r2SCAN meta-GGA run on tantalum mononitride (TaN) (space group P-62m), vacancy-assisted Al migration, Ta-substitutional, in a pair with V_Ta, rich limits at Δμ_i = 0 or zero vacancy formation energy, whichever is reached first, without other compounds (remark: this method missed its lab check; may not be converged with the cell's size; diffusion in real samples may be far faster) finished: activation energy of diffusion with equilibrium vacancies (Ta-rich) = 6.83 eV, activation energy of diffusion with equilibrium vacancies (N-rich) = 4.13 eV
optB86b-vdW on r2SCAN geometries run on molybdenum monocarbide (MoC) (space group P-6m2), vacancy-assisted Bi migration, Mo-substitutional, in a pair with V_Mo, rich limits at Δμ_i = 0 or zero vacancy formation energy, whichever is reached first, without other compounds (remark: the same calculation in r2SCAN missed its lab check; diffusion in real samples may be far faster) finished: activation energy of diffusion with equilibrium vacancies (Mo-rich) = 8.35 eV, activation energy of diffusion with equilibrium vacancies (C-rich) = 7.90 eV
PBEsol on r2SCAN geometries run on elemental silver (Ag) (space group Fm-3m), vacancy-assisted Ca migration, Ag-site substitutional–vacancy pair, vacancy also on the Ag site (remark: the same calculation in r2SCAN missed its lab check on differences between solutes) finished: activation energy of diffusion with equilibrium vacancies = 1.48 eV, activation energy of diffusion at a fixed vacancy concentration = 0.49 eV
PBEsol on r2SCAN geometries run on RuTi (space group Pm-3m), vacancy-assisted Si migration, Ti-substitutional, in a pair with V_Ti, rich limits at Δμ_i = 0 or zero vacancy formation energy, whichever is reached first, without other compounds (remark: the same calculation in r2SCAN missed its lab check; an upper bound; diffusion in real samples may be far faster) finished: activation energy of diffusion with equilibrium vacancies (Ru-rich) = 4.92 eV, activation energy of diffusion with equilibrium vacancies (Ti-rich) = 6.43 eV
RPBE on r2SCAN geometries run on tantalum metal (Ta) (space group Im-3m), vacancy-assisted Bi migration, Ta-site substitutional–vacancy pair, vacancy also on the Ta site (remark: the same calculation in r2SCAN missed its lab check on differences between solutes) finished: activation energy of diffusion with equilibrium vacancies = 3.39 eV, activation energy of diffusion at a fixed vacancy concentration = 0.44 eV
r2SCAN meta-GGA run on tungsten semicarbide (W2C) (space group P-31m), vacancy-assisted Cr migration, W-substitutional, in a pair with V_W, rich limits at Δμ_i = 0 or zero vacancy formation energy, whichever is reached first, without other compounds (remark: this method missed its lab check; diffusion in real samples may be far faster) finished: activation energy of diffusion with equilibrium vacancies (W-rich) = 4.03 eV, activation energy of diffusion with equilibrium vacancies (C-rich) = 3.99 eV
PBEsol on r2SCAN geometries run on MoN (space group Pnma), K migration by the vacancy mechanism, on Mo's site, paired with a vacancy of Mo, axes b < c < a, rich limits set by the pure elements or spontaneous vacancies, ignoring other compounds (remark: the same calculation in r2SCAN missed its lab check; the perfect host can distort, which makes this less sure; a structure wasn't relaxed in its final electronic state; diffusion in real samples may be far faster) finished: activation energy of diffusion with equilibrium vacancies (Mo-rich) = 3.59 eV, activation energy of diffusion with equilibrium vacancies (N-rich) = 2.52 eV
r2SCAN meta-GGA run on hafnium monocarbide (HfC) (space group Fm-3m), vacancy-assisted Ir migration, Hf-substitutional, in a pair with V_Hf, rich limits at Δμ_i = 0 or zero vacancy formation energy, whichever is reached first, without other compounds (remark: this method missed its lab check; diffusion in real samples may be far faster) finished: activation energy of diffusion with equilibrium vacancies (Hf-rich) = 12.53 eV, activation energy of diffusion with equilibrium vacancies (C-rich) = 11.09 eV
PBEsol on r2SCAN geometries run on tantalum monocarbide (TaC) (space group Fm-3m), vacancy-assisted Ir migration, Ta-substitutional, in a pair with V_Ta, rich limits at Δμ_i = 0 or zero vacancy formation energy, whichever is reached first, without other compounds (remark: the same calculation in r2SCAN missed its lab check; diffusion in real samples may be far faster) finished: activation energy of diffusion with equilibrium vacancies (Ta-rich) = 7.76 eV, activation energy of diffusion with equilibrium vacancies (C-rich) = 7.33 eV
optB86b-vdW on r2SCAN geometries run on nickel disilicide (NiSi2) (space group Fm-3m), vacancy-assisted W migration, Ni-substitutional, in a pair with V_Ni, rich limits at Δμ_i = 0 or zero vacancy formation energy, whichever is reached first, without other compounds (remark: the same calculation in r2SCAN missed its lab check; diffusion in real samples may be far faster) finished: activation energy of diffusion with equilibrium vacancies (Ni-rich) = 5.14 eV, activation energy of diffusion with equilibrium vacancies (Si-rich) = 4.16 eV
optB86b-vdW on r2SCAN geometries run on Nb2N (space group P-31m), K migration by the vacancy mechanism, on Nb's site, paired with a vacancy of Nb, rich limits set by the pure elements or spontaneous vacancies, ignoring other compounds (remark: the same calculation in r2SCAN missed its lab check; diffusion in real samples may be far faster) finished: activation energy of diffusion with equilibrium vacancies (Nb-rich) = 6.00 eV, activation energy of diffusion with equilibrium vacancies (N-rich) = 4.43 eV
optB86b-vdW on r2SCAN geometries run on TiAlN2 (space group I41/amd), Os migration by the vacancy mechanism, an ordered alloy, on N's site, paired with a vacancy of N (remark: the same calculation in r2SCAN missed its lab check; diffusion in real samples may be far faster) finished: activation energy of diffusion with equilibrium vacancies (against N2) = 6.18 eV